Calculated properties

- wurtzite GaN (#186), substitutional Si impurity at the N site (SiN), charge 0, spin 1/2, about C1 symmetry, nucleus: Ga with 4 N at 1.92 to 1.95 Å, 5.0 Å from the atom with the most spin: PBEsol on HSE06 geometries (remark: the isotropic part lacks core polarization) Fermi contact term for ⁶⁹Ga 23.9 MHz, ⁶⁹Ga anisotropic hyperfine parameter b (A∥ = a + 2b) 3.73 MHz